DFT results

With PBEsol, we obtain for a neutral Br vacancy in a sheet of HfNBr (hafnium nitride bromide) (cell size N_atoms = 24) (remark: doubtful) an E_vac − E_F of 4.06 eV. Calculations on a (100)-oriented surface of ZrTi4N5 (C2/m) (4.4 Å slab) with BLYP yield an E_vac − E_F of 3.46 eV. With PBE, we obtain for a (110)-oriented surface of HfTiC2 (P4/mmm) (4.5 Å slab) (remark: doubtful) an E_vac − E_F of 3.43 eV. Calculations on a (010)-oriented surface of HfSnO4 (Cmmm) (3.4 Å slab) with PBEsol yield an E_vac − E_F of 5.93 eV. With PW91, we obtain for a (110)-oriented surface of TiMoSi4 (F222) (6.1 Å slab) an E_vac − E_F of 4.10 eV. With PBE, we obtain for the (001) surface of Ni (Fm-3m) (6.9 Å film) an E_vac − E_F of 4.92 eV. Measurements on it find a work function of 5.22 eV ((001) face). With LDA, we obtain for a (100)-oriented surface of Nb2W2Mo (C2/m) (12.9 Å slab) an E_vac − E_F of 3.88 eV. With LDA, we obtain for a (100)-oriented surface of Pt2InAs (Pmn2_1) (5.5 Å slab) an E_vac − E_F of 4.98 eV. With PBEsol, we obtain for a slab cut parallel to the (0001) plane of Pt2Ga3 (ca. 10 Å thick, outermost gallium exchanged for indium) an E_vac − E_F of 3.76 eV. With LDA, we obtain for the (11-20) surface of GeSi3C3Sn (P3m1) (5.0 Å film) an E_vac − E_F of 4.78 eV. With PBE, we obtain for a (11-20)-oriented surface of AlCu (P-6m2) (13.8 Å slab) an E_vac − E_F of 4.11 eV. With PBE, we obtain for a (100)-oriented surface of YRu2Si2 (I4/mmm) (8.3 Å slab) an E_vac − E_F of 4.40 eV. With r2SCAN, we obtain for the (100) surface of Al3In (I4/mmm) (8.4 Å film) an E_vac − E_F of 4.33 eV. Calculations on a (010)-oriented surface of Sb2SeTe2 (Pm) (6.3 Å slab) with rSCAN yield an E_vac − E_F of 4.51 eV. Calculations on a neutral Te vacancy in a sheet of HfSeTe (36-atom simulation cell, biaxially strained in-plane by +2%) with PBE (remark: doubtful) yield an E_vac − E_F of 4.61 eV. Calculations on a (100)-oriented surface of Ni4GeSi (Pmn2_1) (5.6 Å slab) with PBEsol yield an E_vac − E_F of 4.94 eV. With r2SCAN, we obtain for the (110) surface of inverse Heusler Mn2CoSi (F-43m) (6.0 Å film) (remark: doubtful) an E_vac − E_F of 4.61 eV. Calculations on a (11-20)-oriented surface of Mo2N (dimolybdenum nitride) (R-3m) (5.8 Å slab) with RPBE yield an E_vac − E_F of 3.53 eV. Experimentally, Mo2N (phase not stated) has a work function of 5.33 eV. Calculations on a (100)-oriented surface of YAlSi (Cmcm) (4.0 Å slab) with r2SCAN yield an E_vac − E_F of 3.53 eV. With PBEsol, we obtain for a (100)-oriented surface of LaNiBP (P4/nmm) (6.0 Å slab) an E_vac − E_F of 3.57 eV. With PW91, we obtain for a (010)-oriented surface of α-Bi2Pd (C2/m) (6.5 Å slab) an E_vac − E_F of 4.09 eV. Calculations on the (110) surface of WMoGe2Si2 (P4mm) (9.3 Å film) with PBE yield an E_vac − E_F of 4.34 eV. With PW91, we obtain for a slab cut parallel to the (0001) plane of Te (tellurium) (ca. 12 Å thick, outermost tellurium exchanged for selenium) (remark: doubtful) an E_vac − E_F of 5.85 eV. Calculations on a free-standing 2D crystal of TiSnS4 (P2/m) (N = 2 layers) with rev-vdW-DF2 yield an E_vac − E_F of 6.47 eV.